{"compound": "Mg2HgZn2Te5 (magnesium mercury zinc telluride)", "space_group": "R3m", "system": "sheared by +4.5% between the [0001] and [11-20] axes", "method": "MVS", "computed band gap Eg [eV]": 2.16}
{"compound": "Ag3Al5 intermetallic", "space_group": "P4mm", "method": "HISS", "computed band gap Eg [eV]": 0.00}
{"compound": "SiGe", "space_group": "Imm2", "method": "HSE06", "computed band gap Eg [eV]": 0.73, "experimental value": "Si0.5Ge0.5 (alloy, amorphous): optical gap 1.43 eV (film, hydrogenated a-Si,Ge:H, about 50 at.% Ge, magnetron sputtered, Tauc plot)"}
{"compound": "RbInO2", "space_group": "R-3m", "system": "+3% uniaxial strain along [0001]", "method": "BEEF-vdW", "computed band gap Eg [eV]": 1.96}